DFT results

We ran r2SCAN+rVV10 on Ag3SiTe3 (R-3) and found that its net moment is 0.00 μB/atom.
When LiBi3 (No. 47) is calculated with DFT (r2SCAN), the net moment is 0.00 μB/atom.
When BaB2C16 (Cmmm) is calculated with DFT (r2SCAN), the net moment is 0.00 μB/atom.
When Mn8FeGe7N16 (No. 3) is calculated with DFT (r2SCAN), the net moment is 0.12 μB/atom.